Calculated properties

## monoclinic Ir<sub>2</sub>RhP<sub>3</sub>I<sub>5</sub>Cl (Cm, monoclinic)
HISS results
remark: doubtful: it includes the strain energy of another functional's geometry
mixing energy relative to Rh<sub>3</sub>P<sub>3</sub>I<sub>5</sub>Cl and Ir<sub>3</sub>P<sub>3</sub>I<sub>5</sub>Cl in the P31m structure: -2.148 meV per atom